compound  space group  case  theory  density of states within about 0.4 eV of the Fermi level [states/eV per atom]
hexagonal WN  No. 186  uniaxial strain ε = +2% along [0001]  DFT (LDA)  0.419